BrClO$_{2}$Pb$_{2}$Sr (P-1) by LDA -> energy of mixing from SrPb2O2Cl2 and SrPb2O2Br2 in the C2/m structure 2.460 meV/atom